Computed values

[MS-PBEl] TiF (space group R-3m), sheet, 1 layer: vacuum work function = 3.88 eV
[LDA] (110) CaMgYZn surface (space group F-43m, cubic), 7.8 Å thin film: vacuum work function = 3.48 eV
[mBEEF] (11-20) SrNiSi2 surface (space group R3m, rhombohedral), 9.7 Å thin film: vacuum work function = 3.40 eV
[PBEsol] (001) RhNbO4 surface (space group P2/c, monoclinic), 7.7 Å thin film: vacuum work function = 5.70 eV
[BEEF-vdW] (100) Ag2Al surface (space group C2/c, monoclinic), 7.1 Å thin film (remark: doubtful): vacuum work function = 4.49 eV
[r2SCAN] Cu3InSe4 (space group I-42m), (100) surface, 11.2 Å film: vacuum work function = 5.18 eV
[HSE06] ZrIrGa2 (space group Cmcm), (001) surface, 12.8 Å film: vacuum work function = 4.22 eV
[HSE06] Y4RuNi3 (space group P4/mmm), (110) surface, 9.5 Å film: vacuum work function = 3.25 eV
[PBEsol] (11-20) Ge6SiC surface (space group R3m, rhombohedral), 9.5 Å thin film: vacuum work function = 4.59 eV
[r2SCAN] (100) BaNiO2 surface (space group Cmcm, orthorhombic), 8.4 Å thin film: vacuum work function = 3.24 eV
[r2SCAN] V4WRu, slab cut parallel to the (110) plane, about 8 Å thick, with rhodium in place of the outermost ruthenium (remark: doubtful: the cells may be in different spin or electronic states, so their differences needn't come from the stated change): vacuum work function = 4.74 eV
[HSE06] MnAgZn (space group P4/nmm), (110) surface, 5.9 Å film: vacuum work function = 4.46 eV
[PBEsol] (100) Nb2MnSi2 surface (space group P4/mbm, tetragonal), 9.5 Å thin film (remark: not the ground state): vacuum work function = 4.19 eV
[HSE06] (100) Nb4Ru surface (space group C2/m, monoclinic), 12.9 Å thin film: vacuum work function = 3.42 eV
[r2SCAN] Mg2Rh, slab cut parallel to the (110) plane, about 11 Å thick, with aluminum in place of the outermost magnesium: vacuum work function = 4.63 eV
[PBEsol] (100) CoPt2Cu4 surface (space group Immm, orthorhombic), 4.0 Å thin film: vacuum work function = 4.85 eV
[LDA] (110) WPd4Au surface (space group Pmmm, orthorhombic), 9.1 Å thin film: vacuum work function = 5.46 eV
[r2SCAN] (110) AuAg4Zn4 surface (space group I4/mmm, tetragonal), 6.2 Å thin film (remark: doubtful): vacuum work function = 4.32 eV
[PBEsol] (110) Fe5Co2Pt2Ni surface (space group P4mm, tetragonal), 3.8 Å thin film: vacuum work function = 4.97 eV
[PBEsol] (001) MgY2Te4 surface (space group C2/m, monoclinic), 13.1 Å thin film: vacuum work function = 4.61 eV
[HSE06] Au6Cu7 (space group R-3m), (10-11) surface, 8.4 Å film: vacuum work function = 4.60 eV
[PBEsol] (100) Nb7Mo surface (space group I4/mmm, tetragonal), 9.2 Å thin film: vacuum work function = 4.55 eV
[HSE12s] (10-10) Ca2YGa6 surface (space group P6/mmm, hexagonal), 19.0 Å thin film: vacuum work function = 4.16 eV
[MS0] PbSnPo2 (space group R-3m), (11-20) surface, 6.9 Å film: vacuum work function = 4.31 eV